DFT results

r²SCAN run on CsZr6C4Sb3 (No. 166) finished: incompressibility = 58 GPa
r²SCAN run on VW4Ge3(001) slab (No. 140) finished: vacuum work function = 4.34 eV
r²SCAN+rVV10 run on Sc3SbTe3 (No. 147), interstitial H finished: binding energy of a single interstitial H atom = -1.02 eV, partial atomic volume of a single added H atom = 2.5 Å^3, ΔM_tot of the cell on adding one H atom = 0.00 μ_B
HSE06 run on Al2GeTe2 (No. 11) finished: calculated Eg^dir = 2.18 eV, calculated band-gap energy (incl. SOC) = 1.99 eV
the study of a defect (r²SCAN, against HSE06's band edges, with one trapped carrier's self-interaction removed) run on Sc2(CO3)3 (R-3c), B on C's site finished: dopant formation energy at mid-gap = 0.29 eV
r²SCAN run on Sc11Ge10 (No. 139) finished: volumetric mass density = 5.02 g/cm3, formation energy ΔEcp relative to the most competing phases = 17 meV atom⁻¹, cohesive energy of the solid = 4.85 eV/atom, density of states at the Fermi energy = 0.51 per eV per atom
r²SCAN run on BaPd5 (No. 191) finished: area-weighted mean surface energy from the Wulff construction = 1.27 J/m2, Wulff area fraction of the main facet family = 30 %, flatness of the crystal's equilibrium form = 1, particle elongation (Gibbs–Wulff construction) = 1.18, particle sphericity from the Wulff construction = 0.97, E_f of a 5 nm nanoparticle = -0.173 eV/atom
r²SCAN run on Ca3Al2Hf2SiO12 (No. 142) finished: net magnetic moment μ = 0.00 μ_B/atom